Computed values

* Sn2ZrO4 in #139: r2SCAN+rVV10 E_form -2.40 eV atom⁻¹
* ZrTiGe2N5 in P21/m: r2SCAN E_form -0.91 eV atom⁻¹